Simulation summary

Within r²SCAN, the Sn<sub>C</sub>–V<sub>C</sub> center in C (carbon) (space group Fd-3m, cubic) (net spin moment: 2 μB for charge 0, 1 μB for charge -1) (remark: this method missed its lab check) is found to have a trap level E<sub>t</sub> − E<sub>v</sub> (0/-) of 1.86 eV and a trap depth E<sub>c</sub> − E<sub>t</sub> (0/-) of 2.50 eV.

Within ωB97M-V/C-PCM//B3LYP-D4, the wet-etch step in which aqueous F⁻ breaks the Ge-Si bond of the SiGe cluster model GeH<sub>2</sub>(SiH<sub>3</sub>)-SiH<sub>3</sub> (with 6 extra water molecules treated explicitly, 1 mol L⁻¹ etchant, direct pathway involving no adduct) (remark: this method missed its lab check; no saddle was found, so a constrained structure stands in for it) is found to have a TS1 Gibbs energy minus the sum of the isolated reactant Gibbs energies (Ge-F formation, Ge-Si scission, T = 25 °C) of 163.3 kJ mol⁻¹ and a ΔG<sub>TS2</sub> relative to the free reactants (Ge-O bond forming, T = 25 °C) of 166.5 kJ mol⁻¹.

Within r2SCAN+rVV10, the band of the bend of OH bonded to Si (mixed with the Si-O stretch of OH bonded to Si; 2 modes per cell) at the reacting site after the step O-MoCl4* + H2O → O-MoCl3(OH)* + HCl (earlier: MoCl5 binds at O-H and loses Cl as HCl) on Q³ α-cristobalite SiO<sub>2</sub>(101) surface (4.9 SiOH nm⁻²) (1.6 nm² per periodic cell) (remark: such values missed their lab check in r2SCAN+rVV10; the product may have lower forms) is found to have a harmonic frequency ω of the band's lowest-frequency mode of 991 cm⁻¹ and a harmonic wave number of the uppermost mode in the band of 1024 cm⁻¹.

Ni<sub>Ti</sub> in anatase titanium dioxide (charge +1, spin 1/2, about Cs symmetry, nucleus: O with 1 Ni at 1.88 Å and 2 Ti at 1.96 to 1.99 Å, 2.6 Å from the atom with the most spin, mean of 2 alike) was studied in HSE06 (remark: a lower, rearranged state exists), where its smallest-magnitude principal value of the ¹⁷O hyperfine tensor equals -1.77 MHz, its ¹⁷O HFC principal value A<sub>ii</sub> (second largest in magnitude) equals -2.88 MHz, its ¹⁷O HFC principal value A<sub>ii</sub> (greatest in magnitude) equals -20.9 MHz and its core-polarization contribution to the ¹⁷O isotropic hyperfine coupling constant equals 4.44 MHz.

Within r2SCAN+rVV10, one Al atom adsorbed on the Ru(0001) slab with an applied equibiaxial tensile strain of 3% (remark: this method missed its lab check on metal adatoms) is found to have an adsorption energy referenced to the isolated gas-phase atom (negative if bound) of -4.766 eV.

Within r2SCAN+rVV10, EtOH adsorbed on bare tetragonal SrTiO3(001), TiO2-ended (coverage 0.83 × 10¹⁴ cm⁻², molecular state) (remark: the real surface's reconstruction is left out) is found to have a surface distortion energy of 0.16 eV, a deformation energy of the adsorbate of 0.04 eV, an interaction energy between the deformed adsorbate and the deformed surface of -1.43 eV and a nonlocal dispersion contribution to the adsorption energy of -0.25 eV.

Within r2SCAN ΔSCF on r2SCAN+rVV10 geometries, a surface O atom (bonded to Al, and to C of the adsorbate; 0.6 Å above the adsorbate-free surface's top heavy atom) beside reacted CF2 (split into CF (on Al and O) and F (on Al)) on bare a-Al<sub>2</sub>O<sub>3</sub> surface (θ = 0.90 nm⁻²) (remark: its lab check passed, but had no case like this; one small patch, and a learned potential made the glass; other products may be lower; less sure, as electrons probably drifted into a level that the hole pulls down) is found to have an O 1s binding energy (referenced to the vacuum level of the adsorbate-free surface, calibrated to one measured line) of 539.62 eV, a ΔBE(O 1s) vs. the substrate peak of 2.75 eV and a ΔBE_final(O 1s) vs. substrate peak of 0.67 eV.

Within DD-r2SCAN, the O<sub>C</sub>–Sc<sub>Si</sub> center in 4H-silicon carbide (space group P6<sub>3</sub>mc, hexagonal) (hexagonal C site plus cubic (k) Si site, M(q = 0) = 1 μ_B, M(q = -1) = 0 μ_B) is found to have a trap level E<sub>t</sub> − E<sub>v</sub> (0/-) of 2.81 eV and a trap depth E<sub>c</sub> − E<sub>t</sub> (0/-) of 0.69 eV.

Within PBEsol, the band of the symmetric P-H stretch of PH2 bonded to Si (one mode per cell) at the reacting site after the step PH3(g) → PH2* + H* (at the two atoms of one dimer (bare Si and bare Si)) on clean (001) surface of Si<sub>0.25</sub>Ge<sub>0.75</sub>, 2×1-reconstructed (2.5 nm² per periodic cell) (remark: not checked against measurements; the product may have lower forms; rough, from few k-points) is found to have a per-cell infrared absorption intensity summed over x and y in the surface plane of 6.4 km/mol.

A Ga atom (neighbours O at 1.82, 1.82 and 1.88 Å; H at 1.58 Å; nearest metal Zn at 3.07 Å; 1.58 Å from the defect) at an O vacancy holding one H (charge 0; as H on metal; the missing O was bonded to 2 Ga and 1 Zn; nearest metals Ga at 1.7 Å, Ga at 2.0 Å, Zn at 2.1 Å, Zn at 2.5 Å and Zn at 3.4 Å) in amorphous Ga-Zn mixed oxide with a molar Ga-to-Zn ratio of 1:2 was studied in LAK on r2SCAN geometries (remark: not checked against measurements; a learned potential made the glass; the isotropic part lacks core polarization; this form is never the stable one in HSE06), where its ⁶⁹Ga isotropic HFC constant equals 294 MHz, its smallest-magnitude principal value of the ⁶⁹Ga hyperfine tensor equals 278 MHz, its principal ⁶⁹Ga HFCC (middle in magnitude) equals 279 MHz and its ⁶⁹Ga hyperfine tensor eigenvalue of greatest magnitude equals 324 MHz.

An added O atom (bonded to 1 H at 0.98 Å and 1 Si at 1.64 Å with an angle of 115°; 0.6 Å into the amorphous HfO2 from the interface) at a Si dangling bond (backed by two Si and one O) with added OH (charge 0; 0.4 Å into the amorphous HfO2 from the interface) in a stack of HfO<sub>2</sub>/Si(001) interface was studied in HSE06 ΔSCF (remark: atoms' shifts narrowly missed their lab check; one small model of the interface), where its O 1s core-level shift with respect to the mean binding energy in the interior of a-HfO<sub>2</sub> without the defect equals 1.17 eV.

Zn<sub>i</sub> in wurtzite gallium nitride (space group P6<sub>3</sub>mc, hexagonal) (neutral point defects, number density 1·10²⁰ cm⁻³) was studied in HSE06 (partly with r2SCAN force constants) + T-matrix and Boltzmann transport (remark: the same calculation in r2SCAN missed its lab check), where its mean phonon-defect scattering rate τ⁻¹ at a frequency of 1 THz equals 0.12 ns⁻¹, its mean phonon-defect scattering rate τ⁻¹ at a frequency of 1.5 THz equals 0.78 ns⁻¹, its mean phonon-defect scattering rate τ⁻¹ at a frequency of 2 THz equals 3.7 ns⁻¹, its mean phonon-defect scattering rate τ⁻¹ at a frequency of 3 THz equals 130 ns⁻¹, its mean phonon-defect scattering rate τ⁻¹ at a frequency of 4 THz equals 120 ns⁻¹ and its mean phonon-defect scattering rate τ⁻¹ at a frequency of 6 THz equals 100 ns⁻¹.

Within HSE06 ΔSCF, an O atom (bonded to 1 H at 1.00 Å, 1 C at 1.49 Å and 1 Si at 1.90 Å; bonded to the added H; 0.6 Å into the amorphous SiO2 from the interface) at an O vacancy with added H (charge +1; 0.7 Å into the amorphous SiO2 from the interface) in a stack of SiO<sub>2</sub> film on (11-20)-oriented 4H-SiC (remark: atoms' shifts narrowly missed their lab check; one small model of the interface; the passivant doesn't stay bonded at the defect) is found to have an O 1s core-level shift with respect to the mean binding energy in the interior of a-SiO<sub>2</sub> without the defect of 2.23 eV.

wurtzite-type AlN with indium substituted on 12.5% and yttrium on 12.5% of the cation sites (cell relaxed to zero stress, single Al<sub>36</sub>In<sub>6</sub>Y<sub>6</sub>N<sub>48</sub> SQS, all units switched together via the layered hexagonal phase) was studied in HSE06 on r2SCAN+rVV10 geometries (remark: not checked against measurements), where its polarization switching barrier equals 252.5 meV per formula unit.

the aqueous cleavage of the Hf-O bond of Hf(OSiH3)2(OH)-OSiH3 (a cluster model of a silicate of Hf) by H3PO4 (3 further explicit waters, etchant at 1 mol/L, a path on which the metal first binds the new group) was studied in PBE0-D3(BJ)/SMD//B3LYP-D4 (remark: this method missed its lab check; includes the metal's uptake of water; the metal may hold too few waters; forms with a further bridge, which can be much lower, were left out), where its G(product complex) − G(separated reactants) at 25 °C equals -50.3 kJ mol⁻¹.

O vacancy with 2 added H atoms near the amorphous Al<sub>2</sub>O<sub>3</sub>/amorphous SiO<sub>2</sub> interface (at a depth of 5.2 Å in amorphous Al<sub>2</sub>O<sub>3</sub> from interface 1) was studied in TASK (remark: one site in one model; one charge is only metastable; the glass itself may hold the carrier; the passivant doesn't stay bonded at the defect; includes a wider rearrangement of the stack; the same calculation in HSE06 missed its lab check), where its +2/+1 CTL referenced to the VBM of amorphous Al<sub>2</sub>O<sub>3</sub> equals 6.35 eV.

Within optB88-vdW//rev-vdW-DF2, a layer of P atoms on the Al/Cu-terminated (001) facet of η2-CuAl (lattice axes ordered b < c < a) (slab cell with a surface area of 1.23 nm²) (remark: not checked against measurements; the surface itself rearranges; lies above a mixture of thinner and denser layers in rev-vdW-DF2) is found to have a mean energy of formation per adsorbate from PH<sub>3</sub>(g) and H<sub>2</sub>(g) at 7.3 per nm² of -0.77 eV and a mean energy of formation per adsorbate from PH<sub>3</sub>(g) and H<sub>2</sub>(g) at 8.1 per nm² of -0.68 eV.

Within HSE06+D3(BJ)//r2SCAN+rVV10, Pt₁ on 3% biaxially strained (tensile) monolayer MoS<sub>2</sub> (remark: the same calculation in r2SCAN+rVV10 missed its lab check on metal adatoms) is found to have an adsorption energy referenced to the isolated gas-phase atom (negative if bound) of -3.189 eV.

Within r2SCAN+rVV10, a near-interface Si dangling bond with three Si back-bonds at HfSiO<sub>4</sub>/Si(001) (0.6 Å into the Si from interface 1, the upper (001) face of Si against HfSiO4, total charge 0, reaction: Si-H + HCl → Si-Cl + H2) (remark: one path at one site in one model; not checked against measurements) is found to have an initial state (IS) energy with the noninteracting neutral passivated defect and HCl gas molecule as the reference of 0.42 eV, a saddle-point energy measured from the neutral passivated site and a gas-phase HCl molecule at infinite separation of 0.83 eV, a final-state energy relative to the isolated neutral passivated site and gas-phase HCl of -0.35 eV and a ΔE of reaction, isolated reactants to isolated products of -0.37 eV.

Within HISS, a Si dangling bond (backed by three O) after H addition, near the SiO<sub>2</sub>/Si(110) interface (model 2) (at a depth of 3.5 Å in amorphous SiO<sub>2</sub> from interface 1) (remark: one site in one model; shallow levels aren't counted; a lower structure may be missing) is found to have an equilibrium charge state for any Fermi level position in the Si gap of 0.00 e.

H_i near the SiO<sub>2</sub>/Al<sub>0.25</sub>Ga<sub>0.75</sub>N interfaces (polar faces of Al<sub>0.25</sub>Ga<sub>0.75</sub>N) (1.5 Å on the a-SiO<sub>2</sub> side of interface 1, Al<sub>0.25</sub>Ga<sub>0.75</sub>N(0001) metal face, +1 state bonded to 1 O, -1 state bonded to 1 Ga) was studied in r²SCAN (remark: one site in one model; the H stays a proton, with its electrons on the stack's own atoms; the same calculation in HSE06 missed its lab check), where its U_eff (q = 0) equals -1.77 eV.

Within RPBE//r2SCAN+rVV10, the etch step *InCl2 + Cl2(g) → *InCl2-Cl + Cl (on 1 As and 1 In), where Cl is shared with In (Cl2 splitting its Cl-Cl bond; once the site has reacted with 2 Cl2) on clean In<sub>0.5</sub>Ga<sub>0.5</sub>As(110) (1.46 nm² slab cell) (remark: not checked against measurements; the alloy is an ordered stand-in) is found to have an energy of reaction ΔE<sub>r</sub> for the same dissociation to the most energetically favorable product found (referenced to separated reactants, bonding not necessarily as written) of -1.83 eV.

An H atom (neighbours Zn at 1.70 Å (which has 3 O), In at 2.15 Å (5 O); nearest O at 2.58 and 2.64 Å; H at 1.70 Å) at two interstitial H from a split H2 (charge 0; as one H on metal and a hydroxyl; the metals nearest to either H are Zn at 1.7 Å, In at 2.1 Å, In at 2.6 Å, In at 2.8 Å and In at 2.9 Å) in amorphous In-Zn mixed oxide with a molar In-to-Zn ratio of 2:1 was studied in r²SCAN (remark: such values missed their lab check, which had only other elements; a learned potential made the glass), where its C_Q(²H) equals 0.033 MHz and its asymmetry parameter of the nuclear quadrupole interaction equals 0.55.

La on Hf's site in HfSiO4 (space group I41/amd) (charge +1, spin 1, about C1 symmetry, nucleus: O with 1 Si at 1.66 Å and 2 Hf at 2.19 to 2.29 Å, 2.25 Å from the atom with the most spin) was studied in r2SCAN on HSE06 geometries (remark: the defect's images may have set the spin's place; in a test radical the isotropic part was over 25% off the all-electron value), where its ¹⁷O Fermi contact term equals -32.3 MHz and its axial component of the ¹⁷O hyperfine tensor, (A∥ − A<sub>iso</sub>)/2 equals -27.5 MHz.

One O atom captured by the Ni monovacancy in NiSi<sub>2</sub> (nickel disilicide) (space group Fm-3m, cubic) (O coordinated by 2 Si) was studied in r²SCAN, where its nearest O–Si separation equals 1.66 Å and its off-center displacement of O from the vacancy at the nearest ideal Ni site equals 1.33 Å.

Within rev-vdW-DF2, a 4-atom Ni cluster on β-Si3N4(10-10) with 4.5 NH2 and 4.5 NH per nm² (lowest form found, unreacted with the surface) (remark: the same calculation in r2SCAN+rVV10 missed its lab check; an atom lies within the surface; the program warned about an electronic state) is found to have a cohesive energy per atom of the adsorbed cluster, including its bonding to the surface, vs. free atoms (positive = bound) of 2.97 eV.

Within ωB97M-V/SMD//B3LYP-D4 with no outer waters, [Zr(C<sub>2</sub>H<sub>5</sub>O<sub>2</sub>)(OH)(H<sub>2</sub>O)<sub>5</sub>]²⁺(aq) (distorted capped octahedral, singlet, ligand bound by 1 alcohol O, protonated at alcohol O; ligand, in any protonation state: ethylene glycol) is found to have a Wiberg bond order, Zr to the alcoholic O of the ligand of 1.03, a Zr–OH Wiberg bond index of 0.90, a minimum Zr–water Wiberg bond order of 0.26 and a maximum Zr–OH₂ Wiberg bond index of 0.36.

Within ωB97X-D3(BJ), the homogeneous gas-phase protolytic reaction between InH(CH<sub>3</sub>)<sub>2</sub> and H<sub>2</sub> producing InH<sub>2</sub>(CH<sub>3</sub>) and CH<sub>4</sub> is found to have an entropy change from separated reactants to the transition state on the singlet potential energy surface at 298 K and 1 bar of -114.5 J/(mol K) and a ΔZPE‡ (singlet, relative to separated reactants) of 10.6 kJ mol⁻¹.

Randomly distributed substitutional Ga on Al sites in Al<sub>3</sub>Sc (scandium trialuminide) (space group Pm-3m, cubic) (5.8 defects per 100 lattice sites, i.e. 8% of the Al sublattice) was studied in PBEsol, where its RMS atomic displacement from lattice sites equals 0.01 Å and its maximum principal strain of any cell against the equal-volume ideal crystal, uncertainty up to 2 percentage points equals 0.1 %.

the reaction CNH2* → CNH* + H* on Al-terminated D023-ZrAl3(110) was studied in harmonic transition-state theory on r2SCAN+rVV10//rev-vdW-DF2 (remark: the same calculation in rev-vdW-DF2 missed its lab check on barriers), where its log10 of the forward rate coefficient in s⁻¹ at 200 °C equals 1.7, its log10 of the forward rate coefficient in s⁻¹ at 300 °C equals 3.6, its log10 of the forward rate coefficient in s⁻¹ at 400 °C equals 4.9 and its log₁₀(k_−1/s⁻¹), reverse step, per site with θ = 1 for each reacting adsorbate, T = 300 °C equals 3.6.

Rh(acac)3* ⟶ Rh(acac)2* + acac* over Rh(111) at a precoverage of 3.8 CO nm⁻² (1.57 nm² cell, acac: acetylacetonate) was studied in rev-vdW-DF2 (remark: this method missed its lab check on clean surfaces' barriers; DFT didn't follow the whole path; the clean surface's value is doubtful), where its ΔE<sub>TS</sub> relative to the clean surface (gas-phase reference for both) equals -0.12 eV.

Within LAK on r2SCAN geometries, a Zn atom (neighbours O at 1.91, 1.99 and 2.07 Å; H at 1.62 Å; nearest metal Zn at 2.74 Å; 1.62 Å from the defect) at interstitial H (charge -1; as H on metal; nearest metals Zn at 1.6 Å, Zn at 1.7 Å, Zn at 2.0 Å, Zn at 2.6 Å and Zn at 3.4 Å) in amorphous In-Zn mixed oxide with a molar In-to-Zn ratio of 1:3 (remark: such values missed their lab check; a learned potential made the glass; usually not the lowest form at this charge; the sign means little, as η is near 1) is found to have a ⁶⁷Zn quadrupolar coupling constant C_Q of 19.3 MHz and an asymmetry parameter of the nuclear quadrupole interaction of 1.